Calculated properties

1. Ba2CuIrO6 (space group I4/m, #87): HSE06 calculated band gap 1.84 eV
2. CsRbTl2F4 (space group P2/m): HSE06 calculated band gap 4.46 eV